Calculated properties

compound  space group  functional  average volume per atom [A^3/atom]
Cs2Cd2Te3  C2/c  r²SCAN+rVV10  41